First-principles data

the reaction SiCl4* → SiCl3* + Cl* on Si-terminated tetragonal WSi2(112) precovered with 12.1 O per nm², 1.24 nm² cell
functional: harmonic transition-state theory on optB88-vdW//rev-vdW-DF2
remark: the same calculation in rev-vdW-DF2 missed its lab check on clean surfaces' barriers; the barrier may be too high, as the path starts above the reactants' lowest state; the surface itself rearranges; the layer rearranges into a higher form than its reference, and a lower one may exist; may include a further rebuilding of the surface; the barrier may be too low, as DFT didn't follow the whole path; may be too fast, as any rise to the separated fragments isn't counted
log₁₀ of the reaction probability per gas-surface collision at 300 °C, without blocking by the layer: -14.9

CHCCHCC* on Ir(100)
functional: rev-vdW-DF2
shortest C–Ir bond length between adsorbate and surface: 1.97 Å
longest carbon-carbon bond length in the adsorbate: 1.46 Å
C–H bond length in the adsorbate: 1.10 Å

gaseous Hf(MeCp)2(OMe), name: methoxobis(methylcyclopentadienyl)hafnium
functional: binary-encounter-Bethe (BEB) theory on G0W0 levels//ωB97X-D3(BJ)
remark: not checked against measurements
σ_ion (total, electron impact, 50 eV): 39.8 Å²
σ_ion (total, electron impact, 70 eV): 41.4 Å²
σ_ion (total, electron impact, 100 eV): 39.9 Å²
σ_ion (total, electron impact, 200 eV): 31.3 Å²
σ_ion (total, electron impact, 500 eV): 18.2 Å²
σ_ion (total, electron impact, 1000 eV): 11.0 Å²

baddeleyite (ZrO2), Ag atom occupying a Zr lattice site (Ag_Zr), charge -2, spin 1/2, about C1 symmetry, nucleus: O with 3 Zr at 2.09 to 2.22 Å and 1 Ag at 2.12 Å, 2.12 Å from the atom with the most spin
functional: DD-PBE0 on HSE06 geometries
¹⁷O Fermi contact term: -39.5 MHz
anisotropic part b of the ¹⁷O hyperfine interaction (A∥ = a_iso + 2b): -14.0 MHz
¹⁷O quadrupolar coupling constant CQ: -1.67 MHz
∫(ρ↑ − ρ↓) dV over the atom's Voronoi cell: 0.081 electrons

MoOCl4* dissociation into MoCl4* and O* on Si-terminated Mo3Si(110) with 7.4 preadsorbed Cl atoms per nm², 1.35 nm² cell
functional: RPBE//rev-vdW-DF2
remark: the layer rearranges into a higher form than its reference, and a lower one may exist; it binds differently on the clean surface
transition-state destabilization relative to the clean surface, both energies referenced to the gas (positive = less stable): 4.43 eV

Cu (Fm-3m), substitutional-interstitial Ni-H pair (Ni on the Cu site), 108-site supercell, 1.64 Å apart, sharing 4 host neighbours, H beside 5 Cu
functional: r²SCAN
μ(Ni): 0.00 Bohr magnetons
μ(H): 0.00 Bohr magnetons

zinc-blende GaAs (F-43m), interstitial Na, charge +1
functional: r2SCAN + T-matrix
remark: not checked against measurements; the defect's scattering is probably a little low; a charged defect's resonance can depend on the cell's size
first (lowest) phonon-scattering resonance frequency, from phase shifts, whether sharp or broad: 3.6 THz

interstitial F at the coincidence interface of B20 CoSi(001) with Ti(0001), one solute atom per 1.15 nm², matched at 6:15 surface cells, rotated by 0°, Ti strained by 3.4% and -0.5%
functional: PBEsol
remark: the same calculation in r2SCAN missed its lab check; an idealized interface, with no sites tried inside the Ti; the partner has distorted; a lower, rearranged form isn't counted; the interface was relaxed in a higher electronic state; the conductor would break within itself first
change in Griffith work of interfacial separation per solute atom (Rice-Wang, negative if embrittling), solute on the CoSi fracture surface: -0.31 eV

TiN(111), with a full layer of NH in the places of the next N, C atom (in C9H21O3Ti; bonded to H, O and 2 C; one of 3 alike) of the adsorbed product of the step N-H* + Ti(OiPr)4 → N-Ti(OiPr)3* + iPrOH, coverage 1.08 per nm²
functional: RPBE ΔSCF on r2SCAN+rVV10 geometries
remark: not checked against measurements; an idealized termination; the product may have lower forms; the hole is probably overscreened in this small cell
core-level C 1s binding-energy shift (relative to C bonded to H, O and 2 C in gaseous Ti(OiPr)4, after adding the adsorbate-free surface's work function): -1.54 eV

one Cl atom on free-standing graphene with a divacancy whose 4 rim atoms each carry one H
functional: r2SCAN+rVV10
remark: r2SCAN+rVV10 missed the one such barrier measured; the atom probably desorbs more easily than it passes
barrier height for translocation through the sheet starting from where it lands: 3.90 eV

amorphous SiO2 with 4.1×10¹⁴ OH/cm², reaction O-SiMe2(NMe2)* + H2O → O-SiMe2(OH)* + HNMe2 (co-reactant's ligand exchange; following O-H* + SiMe2(NMe2)2 → O-SiMe2(NMe2)* + HNMe2; the grafted Si is bonded to one O of the surface), 1.45 nm² cell
functional: RPBE//r2SCAN+rVV10
remark: r2SCAN+rVV10 missed its lab check on barriers; a higher saddle may lie on the way; one patch of a glass that a learned potential made; the saddle covers only a later part of the step
reaction barrier, largest energy increase from a minimum to a saddle: 1.19 eV
transition-state energy relative to the separated reactants: 0.85 eV

InGaZnO4 (P2/m), N on O's site next to a vacancy of Zn, with its cations ordered, on the O site with 2 Ga + 2 Zn neighbours at a mean 1.99 Å, net spin 2 μB at charge +1 and 1 μB at charge 0
functional: HSE06
remark: one charge is never the lowest (negative U); from an extrapolated curve; such barriers missed their lab check, and real ones can be far lower
Eb (Marcus), electron capture, q = +1: 0.09 eV
Marcus barrier for valence-band hole capture by the 0 charge state: 0.16 eV

pristine Rh(111), C atom (in CH3N; bonded to 3 H and N) of the adsorbed product of the step NMe2* → NMe* + CH3* (earlier: NMe2 is adsorbed alone), coverage 1.01 per nm²
functional: r2SCAN+rVV10
remark: the product may have lower forms
C-H bond distance: 1.09 Å
C-N bond distance: 1.45 Å
height above the topmost non-hydrogen atom of the adsorbate-free surface: 2.7 Å

bare α-Al2O3(0001), Cl atom (bonded to Al of the surface) of intact adsorbed SnCl4, coverage 0.73 per nm²
functional: HSE06 ΔSCF on r2SCAN+rVV10 geometries
remark: its lab check passed, but had no case like this; partly dissociated, with a bond stretched by over 18%; at best metastable, as a reacted form is lower
Cl 2p3/2 BE (vs. E_vac of the adsorbate-free surface, one-point calibration to experiment): 203.80 eV

SiO2 (amorphous) on MoS2 (monolayer), Mo atom (bonded to 1 F at 2.19 Å and 5 S at 2.37 to 2.38 Å; bonded to the added F; 3.0 Å into the monolayer MoS2 from the other interface) at an S vacancy with added 2 F (charge +2; 1.2 Å into the monolayer MoS2 from the interface) in a stack
functional: PBEsol ΔSCF on HSE06+D3(BJ) geometries
remark: atoms' shifts narrowly missed their lab check; one small model of the interface; a final state kept from drawing electrons into an empty level
Mo 3d core-level binding-energy shift relative to the mean line inside the defect-free monolayer MoS2: 1.17 eV
initial-state part of the Mo 3d shift (relative to the mean line inside the monolayer MoS2 without the defect): 1.26 eV
final-state (screening) part of the Mo 3d shift (relative to the mean line inside the monolayer MoS2 without the defect): -0.09 eV

HfZrO4 (Pc), oxygen divacancy (v_O–v_O), on the O site with 2 Hf + 2 Zr neighbours at a mean 2.19 Å and the O site with 2 Hf + 2 Zr neighbours at a mean 2.19 Å, net spin 0 μB at charge 0 and 1 μB at charge -1, in a metastable form at charge 0
functional: DD-r2SCAN
remark: one charge is never the lowest (negative U); the host also self-traps holes; such values missed their lab check
photon energy of vertical emission on hole capture at charge -1, if radiative: 4.58 eV
vertical optical ionization energy, hole to the valence band, initial charge state 0: 6.03 eV

HfO2 (Pca21), La on Hf's site next to interstitial H, charge +1, spin 1/2, about C1 symmetry, nucleus: O with 3 Hf at 2.03 to 2.15 Å, 4.54 Å from the atom with the most spin
functional: r2SCAN on HSE06 geometries
remark: a lower, rearranged state exists; the electron may be partly the host's own; in a test radical the isotropic part was over 25% off the all-electron value
¹⁷O Fermi contact term: -4.94 MHz
anisotropic part b of the ¹⁷O hyperfine interaction (A∥ = a_iso + 2b): -5.33 MHz

polar orthorhombic (Pca21) HfO2 with Y on 12.5% of the cation sites and compensating vacancies on 3.12% of the O sites, with the dopants filling adjacent cation planes in turn, normal to the polar phase's c axis, stress-free, Hf28Y4O62 cell, uniform polarization reversal with the polar and spacer layers swapping roles
functional: r²SCAN
remark: the same calculation in r2SCAN+rVV10 missed its lab check; a more distorted form of the stress-free polar phase is lower; real films switch at far lower fields
forward-switching intrinsic Ec, from the steepest gradient of the energy–polarization path: 9.6 MV/cm
backward intrinsic coercive field (maximum-slope estimate from the switching path): 7.4 MV/cm

wurtzite AlN (P63mc), C on N's site next to Ti on Al's site, charge -1, spin 1/2, about Cs symmetry, nucleus: Al with 4 N at 1.85 to 1.90 Å, 3.14 Å from the atom with the most spin, mean of 2 alike
functional: HSE06
∫(ρ↑ − ρ↓) dV over the atom's Voronoi cell: 0.005 electrons
PAW-sphere s spin population of the atom: 0.001 electrons
Np↑ − Np↓ in the atom's PAW sphere: 0.001 electrons
integrated d spin density inside the atomic PAW sphere: 0.001 electrons

(0001) LaF3, reaction La(SCH3)* + F* + CH3SH(g) → La(SCH3)2* + HF(g) at a top La atom (originally bonded to 9 F), 1.33 nm² cell
functional: ωB97M-V//r2SCAN+rVV10
remark: not checked against measurements
reaction energy of the ligand's uptake: 0.66 eV

Zn2SnO4 (P4122), La atom occupying a Sn lattice site (La_Sn)
functional: r2SCAN with HSE06 band edges + a polaron self-interaction correction
remark: such peaks were too low in GaN; this method missed its lab check on levels
free-to-bound emission peak (radiative electron capture, initial q = 0): 1.53 eV

interstitially dissolved N in the subsurface region of TiSi(210) terminated by Si and Ti, axes b < c < a, the most weakly bound atom of an adsorbed layer of 10.3 N atoms/nm² (10 per cell), with the others left on the surface, most stable site 2.15 to 4.3 Å deep
functional: rev-vdW-DF2
remark: the layer reconstructs the surface, and other reconstructions may be lower
largest N-induced displacement of a host atom (all N atoms in the cell combined): 2.12 Å
energy cost of the host-lattice distortion caused by all N atoms in the cell together: 8.48 eV

otherwise H-terminated Ge(001)-(2×1), reaction CH3* + H* → CH4(g) (recombinative desorption) at the two atoms of one dimer (Ge-CH3 and Sn-H), 2.56 nm² cell
functional: r2SCAN+rVV10
remark: this method missed its lab check on barriers; the surface rearranged as it relaxed
ΔE‡: 2.05 eV
reverse activation energy from the adsorbed products: 1.56 eV

Si0.5Ge0.5(100)-(2×1), with one Cl on each dimer atom, etch step (*Ge)(*Si)GeCl2 + Cl(g) → (*Ge)GeCl3 + *Si• (Cl• breaking the Ge-Si back bond, from the Ge side; once the site has reacted with 1 Cl2), at a site where one Ge atom starts bonded to Cl at 2.18, Cl at 2.27, Si at 2.44, Ge at 2.53 Å, 1.22 nm² cell
functional: HSE06-D3(BJ)//r2SCAN+rVV10 with a ωB97M-V cluster correction
remark: not checked against measurements; includes the strain of a crowded layer; one random arrangement of the alloy; without the halogen atom's spin-orbit coupling
E_ads before reaction (negative = bound): -0.22 eV

oxygen out-diffusion at the Si-terminated C49-TiSi2(021) surface, axes a < c < b, 1.2 O atoms/nm², from its most stable site up to 2.37 Å deep to that on the surface
functional: BEEF-vdW on rescaled rev-vdW-DF2 geometries
remark: not checked against measurements; the real surface would probably be partly covered by its own adatoms; metastable, as a structure with a displaced host atom lies lower; the saddle leads to a state with a displaced host atom
overall electronic energy barrier (w/o ZPVE): 0.31 eV

amorphous Hf2Si2O5N2, reaction Si-O + HCl → Si-Cl + H-O of one molecule with one Si-O bond, at one 1.61 Å bond picked for a low transition state, with the attacked Si bonded to 3 O and 1 N, and the leaving O to 2 Si at an angle of 176° to the bond
functional: transition-state theory on r2SCAN+rVV10
remark: not checked against measurements; a learned potential made the glass; the search is unsure in glasses with a metal; includes the molecule's move from another atom, where it may react more easily; the attacked bond doesn't fully break; a higher saddle may lie on the way; no tunnelling or back reaction
intrinsic rate constant at 400 °C with the molecule in place at the bond (log10 of the value in s⁻¹): 7.0
intrinsic rate constant at 900 °C with the molecule in place at the bond (log10 of the value in s⁻¹): 9.3

zircon-type HfSiO4, Pb atom occupying a Hf lattice site (Pb_Hf)
functional: r²SCAN
number of unpaired electrons (q = 0): 0.0
number of unpaired electrons (q = -1): 1
number of unpaired electrons (q = -2): 0.0
Pb local moment for q = -1 (PAW sphere): 0.39 Bohr magnetons

gas-phase dissociative ionization e⁻ + AlCl2(StBu) → AlCl2⁺ + StBu + 2 e⁻
functional: CCSD(T)//ωB97X-D3(BJ)
remark: not checked against measurements
Eth (thermochemical, 0 K): 11.70 eV

monoclinic Ga2O3, Zn atom occupying a Ga lattice site neighboring Li at an interstitial site (Zn_Ga–Li_i), charge +2, spin 1, on the Ga site with 4 O at a mean 1.84 Å, about Cs symmetry, nucleus: Ga with 4 O at 1.83 to 1.86 Å, 3.25 Å from the atom with the most spin
functional: DD-PBE0 on HSE06 geometries
remark: the isotropic part lacks core polarization
isotropic hyperfine parameter a(⁶⁹Ga): -21.7 MHz
⁶⁹Ga anisotropic hyperfine parameter b (A∥ = a + 2b): 0.43 MHz

the reaction MoBr4* → MoBr3* + Br* on Mo(110) precovered with 14.3 Zn per nm², 1.12 nm² cell
functional: RPBE//rev-vdW-DF2
remark: the clean surface's value is doubtful
transition-state destabilization relative to the clean surface, both energies referenced to the gas (positive = less stable): 3.97 eV

clean InAs(001)-β2(2×4), reaction Zn(C2H5)2(g) → ZnC2H5* + C2H5* (dissociative adsorption) at the two atoms of one dimer (bare As and bare As), the dimer is a top one, 2.96 nm² cell
functional: r2SCAN+rVV10
ZPE(TS) − ZPE(adsorbed state): -0.03 eV
zero-point correction to ETS, with the separated reactants as the zero of energy: -0.03 eV
change in zero-point energy on adsorption, before reaction: 0.00 eV
change in zero-point energy from the separated reactants to the product: 0.04 eV

SiH3CH3* → CH3* + SiH3* on PF3-precovered (2.6 nm⁻²) Ni/Si-terminated NiSi(111), 1.16 nm² cell
functional: rev-vdW-DF2
remark: not checked against measurements
ΔE_rxn (species adsorbed separately): -1.29 eV